Simulation summary

Co10Rh3Ir3 in C2
functional: DFT (PBEsol)
computed energy band gap: 0.0 eV

Tl2ZnF4 in I4/mmm, (001) surface, 6.9 Å film
functional: HSE06 hybrid DFT
computed energy band gap: 5.1 eV

CoCrTi2 in Fm-3m, (110) face, t_film = 8.4 Å
functional: PBEsol+DMFT
computed energy band gap: 0.0 eV

ordered Sn0.4Ge0.6Se0.2Te0.8 in Imm2, (100) face, t_film = 8.4 Å
functional: MS0
computed energy band gap: 0.3 eV

InAg2Mg2 in P4/mbm
functional: HISS
computed energy band gap: 0.0 eV

Fe3As in P6_3/mmc, (0001) face, t_film = 6.3 Å
functional: r²SCAN+rVV10
computed energy band gap: 0.0 eV

Nb3TiC3 in R3m
functional: HSE06 hybrid DFT
computed energy band gap: 0.0 eV

Cs2ScAgF6 in Fm-3m, (110) surface, 9.5 Å film
functional: DFT (PBEsol)
computed energy band gap: 2.6 eV

L12 Pt3Zr, (111) face, t_film = 6.9 Å
functional: HSE12
computed energy band gap: 0.0 eV

fcc Co
functional: WC
computed energy band gap: 0.0 eV
experiment: band gap 0 eV (A1, metallic, no gap)

Y2V2O7 in C2/m, (110) surface, 16.0 Å film
functional: HISS
remark: doubtful: the cells may be in different spin or electronic states, so their differences needn't come from the stated change
computed energy band gap: 1.9 eV

TiAgIn in C2/m
functional: DFT (PBEsol)
computed energy band gap: 0.0 eV

Al3CuAg3 in I4mm
functional: r²SCAN+rVV10
computed energy band gap: 0.0 eV

zinc-blende AlAs in F-43m, (110) face, t_film = 10.0 Å
functional: PBE0@PBE
computed energy band gap: 2.1 eV
experiment: bulk AlAs (zinc blende, F-43m): band gap 2.2 eV (300 K)

CuAu3, (0001) film, ~12 Å thick ({0001} of the parent hexagonal lattice), outermost Au replaced by Ag
functional: HSE06 hybrid DFT
computed energy band gap: 0.0 eV

pseudobrookite-type TiSc2O5, (001) face, t_film = 15.0 Å
functional: HSE03
computed energy band gap: 4.6 eV

BiSbSe3 in Cm
functional: r2SCAN meta-GGA
computed energy band gap: 0.6 eV

Al3NiCo2 in P3m1
functional: HSE06 hybrid DFT
computed energy band gap: 0.0 eV

PbCs2F6 in P-3m1
functional: HSE06 hybrid DFT
computed energy band gap: 5.9 eV

Co3Hf2Ge, (10-10) film, slab thickness of about 9 Å, indexed in the ordered cell, Co atoms nearest the surface replaced with Cu
functional: HSE06 hybrid DFT
computed energy band gap: 0.0 eV

BiAs3 in R-3m, (0001) face, t_film = 3.7 Å
functional: HSE06 hybrid DFT
computed energy band gap: 1.4 eV

In6Pd2Rh in P-3m1
functional: WC
computed energy band gap: 0.0 eV

AlNi2 in Pnma
functional: HSE06 hybrid DFT
computed energy band gap: 0.0 eV

In2MgSeSTe2 in P1
functional: PBE0-1/3
computed energy band gap: 3.2 eV